Computed values

We ran transition-state theory on ωB97M-V//r²SCAN+rVV10 on the ligand transfer F* + SiCl(CH3)3 → Cl* + SiF(CH3)3, which hands Cl to a top Si atom (originally bonded to 3 O and 1 F) on amorphous SiO2 with 4.1 F/nm² (1.45 nm² supercell) (remark: r2SCAN+rVV10 missed its lab check on barriers; one patch of a glass that a learned potential made; the surface is metastable, as it has a lower form) and found that its log10 of the reaction rate per free site (s⁻¹) from the gas at 1 Torr and 150 °C is -16.4, its log10 of the reaction rate per free site (s⁻¹) from the gas at 1 Torr and 250 °C is -13.2, its log10 of the reaction rate per free site (s⁻¹) from the gas at 1 Torr and 350 °C is -11.0, its log10 of the first-order rate constant in s⁻¹ for reaction of the adsorbed reactant at 150 °C is -9.4, its log10 of the first-order rate constant in s⁻¹ for reaction of the adsorbed reactant at 250 °C is -5.5 and its log10 of the first-order rate constant in s⁻¹ for reaction of the adsorbed reactant at 350 °C is -2.8.
When the etch step (*Ge)3GeF + HCl(g) → (*Ge)2GeClF + *GeH (HCl breaking the Ge-Ge back bond) on F-terminated Ge(111) with one F per top-layer Ge atom (1.25 nm² supercell) is calculated with transition-state theory on HSE06-D3(BJ)//r²SCAN+rVV10 (remark: r2SCAN+rVV10 missed its lab check on barriers), the log10 of the reaction rate per free site (s⁻¹) from the gas at 1 Torr and 25 °C is -22.5, the log10 of the reaction rate per free site (s⁻¹) from the gas at 1 Torr and 250 °C is -11.7, the log10 of the reaction rate per free site (s⁻¹) from the gas at 1 Torr and 600 °C is -5.8 and the log10 of the first-order rate constant in s⁻¹ for reaction of the adsorbed reactant at 25 °C is -14.8.
We ran transition-state theory on r²SCAN+rVV10 on the reaction (O)2AlMe* + H2O → (O)2Al(OH)* + CH4 (co-reactant's ligand exchange; following O-H* + AlMe3 → O-AlMe2* + CH4 and then O-H* + O-AlMe2* → (O)2AlMe* + CH4; the grafted Al is bonded to two O and one OH of the surface) on (0001)-oriented α-Al2O3 with a hydroxylated surface, 15.3 bridge-bonded OH per nm² (1.37 nm² supercell) (remark: this method missed its lab check on barriers) and found that its log10 of the reaction rate per free site in s⁻¹ from the gas at 1 Torr and 100 °C is -3.8, its log10 of the reaction rate per free site in s⁻¹ from the gas at 1 Torr and 200 °C is -2.6, its log10 of the reaction rate per free site in s⁻¹ from the gas at 1 Torr and 300 °C is -1.9, its log10 of the reaction rate per free site in s⁻¹ from the gas at 1 Torr and 400 °C is -1.3, its log₁₀ of the first-order rate constant for reaction from the adsorbed state, in s⁻¹, at 100 °C is -1.8 and its log₁₀ of the first-order rate constant for reaction from the adsorbed state, in s⁻¹, at 200 °C is 1.1.
When the etch step (*N)3Si(NH2) + HCl(g) → (*N)3SiCl + NH3(g) (HCl replacing NH2) on a-Si3N4 with 4.3 NH2/nm² and 4.3 NH/nm² (initial d(Si-N) = 1.72, 1.75, 1.77, 1.77 Å at the reacting Si, 1.72 Å bond broken, cell area 1.16 nm²) is calculated with transition-state theory on RPBE//r²SCAN+rVV10 (remark: r2SCAN+rVV10 missed its lab check on barriers; a higher saddle may lie on the way; its edge-sharing tetrahedra may be unusually reactive; one patch of a glass that a learned potential made; one site of one small amorphous model; the saddle covers only a later part of the step; the surface is metastable, as it has a lower form), the log10 of the reaction rate per free site in s⁻¹ from the gas phase at 1 Torr and 250 °C is -8.7, the log10 of the reaction rate per free site in s⁻¹ from the gas phase at 1 Torr and 600 °C is -4.1, the base-10 logarithm of the first-order rate constant in s⁻¹ for reaction of the adsorbed reactant at 25 °C is -16.1, the base-10 logarithm of the first-order rate constant in s⁻¹ for reaction of the adsorbed reactant at 250 °C is -3.4 and the base-10 logarithm of the first-order rate constant in s⁻¹ for reaction of the adsorbed reactant at 600 °C is 3.4.
When the etch step (*Si)(*SiH)2SiH + NF2(g) → (*Si)(*SiH)2Si• + NHF2(g) (NF2• taking H) on Si(110) surface with each topmost Si atom bonded to one H atom (cell area 1.25 nm²) is calculated with transition-state theory on rev-vdW-DF2//r²SCAN+rVV10 (remark: r2SCAN+rVV10 missed its lab check on barriers; semilocal DFT tends to lower or remove radicals' barriers), the log10 of the reaction rate per free site in s⁻¹ from the gas phase at 1 Torr and 25 °C is 0.1, the log10 of the reaction rate per free site in s⁻¹ from the gas phase at 1 Torr and 250 °C is 1.2, the log10 of the reaction rate per free site in s⁻¹ from the gas phase at 1 Torr and 600 °C is 2.0 and the base-10 logarithm of the first-order rate constant in s⁻¹ for reaction of the adsorbed reactant at 25 °C is 8.4.
We ran transition-state theory on rev-vdW-DF2//r²SCAN+rVV10 on the etch step (*Ge)2(*SiH)Ge• + CH2F2(g) → (*Ge)2(*SiH)GeF + CH2F(g) (the dangling bond taking F from CH2F2) on Si0.5Ge0.5(100)(2×1) with two H per dimer (one on each atom) (cell area 1.22 nm²) (remark: r2SCAN+rVV10 missed its lab check on barriers; one random arrangement of the alloy; semilocal DFT tends to lower or remove radicals' barriers) and found that its log10 of the reaction rate per free site in s⁻¹ from the gas phase at 1 Torr and 25 °C is -11.1, its log10 of the reaction rate per free site in s⁻¹ from the gas phase at 1 Torr and 250 °C is -4.9, its log10 of the reaction rate per free site in s⁻¹ from the gas phase at 1 Torr and 600 °C is -1.3, its base-10 logarithm of the first-order rate constant in s⁻¹ for reaction of the adsorbed reactant at 25 °C is -3.7 and its base-10 logarithm of the first-order rate constant in s⁻¹ for reaction of the adsorbed reactant at 250 °C is 3.4.
We ran transition-state theory on r²SCAN+rVV10 on the reaction CCl4(g) → CCl3* + Cl* (dissociative adsorption; CCl3 goes to the As atom and Cl to the Ga atom) at a threefold atom at the trench's edge and the dimer atom that it bears (bare Ga and bare As) on adsorbate-free GaAs(001)-β2(2×4) (2.55 nm² supercell) (remark: this method missed its lab check on barriers; a carrier lies partly on the slab's underside; a spin crossing wasn't calculated; a structure isn't fully relaxed; its electronic state is in doubt; the path was followed in a higher electronic state) and found that its log10 of the reaction rate per free site in s⁻¹ from the gas at 1 Torr and 400 °C is 3.2, its log10 of the reaction rate per free site in s⁻¹ from the gas at 1 Torr and 550 °C is 3.1, its log10 of the reaction rate per free site in s⁻¹ from the gas at 1 Torr and 700 °C is 3.1, its log₁₀ of the first-order rate constant for reaction from the adsorbed state, in s⁻¹, at 400 °C is 10.2, its log₁₀ of the first-order rate constant for reaction from the adsorbed state, in s⁻¹, at 550 °C is 10.6 and its log₁₀ of the first-order rate constant for reaction from the adsorbed state, in s⁻¹, at 700 °C is 10.9.
We ran transition-state theory on r²SCAN+rVV10 on the reaction AlMe3 → AlMe2* + Me* (dissociative adsorption) on clean (110) surface of InAs (1.57 nm² supercell) (remark: this method missed its lab check on barriers) and found that its log10 of the reaction rate per free site in s⁻¹ from the gas at 1 Torr and 400 °C is 4.5, its log₁₀ of the first-order rate constant for reaction from the adsorbed state, in s⁻¹, at 100 °C is 5.5, its log₁₀ of the first-order rate constant for reaction from the adsorbed state, in s⁻¹, at 200 °C is 7.1, its log₁₀ of the first-order rate constant for reaction from the adsorbed state, in s⁻¹, at 300 °C is 8.2 and its log₁₀ of the first-order rate constant for reaction from the adsorbed state, in s⁻¹, at 400 °C is 8.9.